{"formula": "ordered MgGe0.5Si0.5N2", "sg": "I-4, No. 82", "case": "neutral Si vacancy (V_Si), supercell size: 40 atoms", "xc": "r²SCAN", "remark": "doubtful", "largest spin moment on one atom [μB]": 0.585}
{"formula": "Bi2Te2Se", "sg": "R3m, No. 160", "case": "ultrathin sheet, 1L", "xc": "PBE+D3(BJ)", "mean distance to the nearest neighbour [Å]": 3.018, "height between the outermost atoms [Å]": 7.447, "lattice constant a [Å]": 4.277}
{"formula": "ordered MoS0.75Se0.75Te0.5", "sg": "Pm, No. 6", "case": "neutral Te vacancy (V_Te) (site 2 of 2), 24 atoms per supercell, pure elements as reference", "xc": "TPSS", "remark": "doubtful: it includes the strain energy of another functional's geometry", "defect formation energy [eV]": 1.55}
{"formula": "ordered TaW0.5Mo0.5S4", "sg": "Pmm2, No. 25", "xc": "r2SCAN+D3(BJ)", "lattice constant a [Å]": 3.253, "lattice constant b [Å]": 12.21, "lattice constant c [Å]": 5.647}
{"formula": "Cr2GaC MAX phase", "case": "(10-10) surface plane, 9.8 Å thin film", "xc": "PBEsol", "calculated band gap [eV]": 0.00, "experiment": "bulk Cr2GaC (Cr2AlC type, P63/mmc): band gap 0 eV (a metal, no gap)"}
{"formula": "NaIO2F2", "sg": "Cmcm", "case": "Hg substituting for Na, 1 in 4", "xc": "r²SCAN", "lattice constant a [Å]": 7.090, "lattice constant b [Å]": 7.359, "lattice constant c [Å]": 7.492, "mean distance from the doped site to its 6 nearest neighbours [Å]": 2.567, "change in volume per atom [%]": 6.402}
{"formula": "B1 PbTe", "xc": "PBEsol", "lattice constant a [Å]": 6.428, "density [g/cm³]": 8.373, "mean distance to the nearest neighbour [Å]": 3.214, "shortest distance between two atoms [Å]": 3.214, "experiment": "a = 6.46 Å (single crystal, 300 K), density 8.2 g/cm³ (altaite, specific gravity)"}
{"formula": "Th2Ag", "case": "(101) slab, thickness t ≈ 9 Å", "xc": "PBEsol", "work function [eV]": 3.42}
{"formula": "WGeSi", "sg": "Cmcm, No. 63", "case": "(010) surface plane, 12.1 Å thin film", "xc": "r²SCAN", "work function [eV]": 4.39}
{"formula": "θ-TaN", "case": "(11-20) surface plane, 8.9 Å thin film", "xc": "PBE", "density of states within about 0.2 eV of the Fermi level [states/eV per atom]": 0.520}
{"formula": "beta-Si3N4", "sg": "P63/m", "case": "C substituting for N (site 2 of 2), 12.5% C", "xc": "PBE+D3(BJ)", "net spin moment of the cell [μB]": 1, "largest spin moment on one atom [μB]": 0.758}
{"formula": "ordered Ta0.8Nb0.2N", "sg": "P-6m2, No. 187", "case": "Nb-site Mo (Mo_Nb), 1 out of 4", "xc": "SevenNet-0 (machine-learned potential)", "substitution energy [eV]": 1.55}
{"formula": "graphite (C)", "sg": "P63/mmc", "case": "N substituting for C (site 1 of 2), 3.57% N", "xc": "HSE06", "remark": "doubtful", "net spin moment of the cell [μB]": 0.500, "largest spin moment on one atom [μB]": 0.053}
{"formula": "Pb2ZrRuO6", "sg": "I4/m", "xc": "MACE-MPA-0 (machine-learned potential)", "energy of formation [eV per atom]": -1.86}
{"formula": "AuInTe2", "sg": "R3m, No. 160", "case": "(11-20) surface plane, 4.5 Å thin film", "xc": "PBE", "ionization potential [eV]": 5.10}
{"formula": "CuAu-I ordered In0.5Ga0.5As", "sg": "P-4m2, No. 115", "case": "Ga-site Cd (Cd_Ga), 1 out of 8", "xc": "PBEsol", "remark": "doubtful", "substitution energy [eV]": 0.81}